Simulation summary

the reaction Ir(C2H4)2(acac)* → Ir(C2H4)(acac)* + C2H4* on Ir(111) precovered with 7.4 Si per nm² (1.61 nm² cell, acac: acetylacetonate) was studied in rev-vdW-DF2 (remark: this method missed its lab check on clean surfaces' barriers; the surface itself rearranges), where its activation barrier from the adsorbed reactant equals 1.05 eV and its energy of the transition state relative to the gas-phase reactant equals -2.09 eV.
the reaction SiH(CH3)3* → SiH(CH3)2* + CH3* on Mo(110) precovered with 10.7 O per nm² (1.12 nm² cell) was studied in optB88-vdW//rev-vdW-DF2 (remark: the same calculation in rev-vdW-DF2 missed its lab check on clean surfaces' barriers; the layer has a lower arrangement that the search missed; a lower path, on which other bonds change too, may exist; further bonds break past the saddle), where its activation barrier from the adsorbed reactant equals 1.95 eV and its energy of the transition state relative to the gas-phase reactant equals 0.65 eV.
Within rev-vdW-DF2, RhF6* dissociation to RhF5* + F* on Zn/Rh(111) with 15.9 Zn atoms/nm² (simulation cell of 1.01 nm² in the surface plane) (remark: this method missed its lab check on clean surfaces' barriers; it may split as it lands; further bonds break past the saddle) is found to have an activation barrier from the adsorbed reactant of 0.25 eV.
breakdown of RuCl2(CO)3* into RuCl2(CO)2* and CO* on an Ru(0001) surface carrying a preadsorbed Si layer of 11.8 atoms per nm² (simulation cell of 1.02 nm² in the surface plane) was studied in rev-vdW-DF2 (remark: this method missed its lab check on clean surfaces' barriers; the surface itself rearranges; an adsorbed state may be short-lived; it may split as it lands; the layer has a lower arrangement that the search missed; the barrier may be too high, as the path starts above the reactants' lowest state; the layer rearranges into a lower form than its reference), where its activation barrier from the adsorbed reactant equals 1.08 eV.
the reaction Ru(acac)2(CO)2* → Ru(acac)(CO)2* + acac* on Al-terminated RuAl(100) (acac: acetylacetonate) was studied in r²SCAN+rVV10//rev-vdW-DF2 (remark: the same calculation in rev-vdW-DF2 missed its lab check; the barrier may be far too high, as the path may not begin at the reactant's lowest pose), where its activation barrier from the adsorbed reactant equals 1.08 eV.